Simulation summary

| Formula | System | Functional | Remark | Segregation energy from the sixth atomic layer to the top atomic layer, negative if favourable [eV] | Segregation energy from the sixth atomic layer to the second atomic layer, negative if favourable [eV] | Total-energy difference E_3rd layer − E_6th layer [eV] | Segregation energy from the sixth to the fourth atomic layer, negative if favourable [eV] |
|---|---|---|---|---|---|---|---|
| bare InSb(110) surface | neutral Be atom on In's site, 1.80 nm² slab cell | r2SCAN+rVV10 | this method missed its lab check | 0.30 | 0.13 | 0.00 | -0.01 |
| bare GaSb(110) surface | neutral Se atom on Sb's site, 1.58 nm² slab cell | HSE06-D3(BJ)//r2SCAN+rVV10 | r2SCAN+rVV10 missed its lab check; may include the trapping of the dopant's carrier | -0.99 | -0.44 | -0.09 | -0.21 |
| bare GaN(10-10) surface | neutral As atom on N's site, 1.32 nm² slab cell | HSE06-D3(BJ)//r2SCAN+rVV10 | r2SCAN+rVV10 missed its lab check | -2.96 | -0.78 | -0.38 | -0.08 |
| bare InP(110) surface | neutral O atom on P's site, 1.47 nm² slab cell | HSE06-D3(BJ)//r2SCAN+rVV10 | r2SCAN+rVV10 missed its lab check | -0.90 | -0.22 | 0.05 | -0.04 |